Within r2SCAN+rVV10, AgF₂ (argentic fluoride) in Cmce is found to have a c-axis hole effective mass of 2.0 m0, a hole effective mass along [100] of 3.8 m0 and a m_h* along b of 5.4 m0. ordered LiSr₀.₅Ca₀.₅Br₃ in R3 was studied in r2SCAN+rVV10, where its effective mass of holes in the a–b plane equals 6.6 m0 and its c-axis hole effective mass equals 1.3 m0. Cs₃CrO₄ in C2 was studied in r2SCAN+U, where its effective mass of holes at an angle of 20° to [101] equals 4.8 m0, its effective mass of holes at an angle of 14° to [101̄] equals 9.2 m0 and its m_h* along b equals 9.8 m0. Na3In(PO4)2 in C2/m was studied in r2SCAN meta-GGA, where its m_h* along b equals 1.7 m0, its effective mass of holes at an angle of 21° to [101] equals 2.1 m0 and its effective mass of holes at an angle of 10° to [101̄] equals 5.0 m0.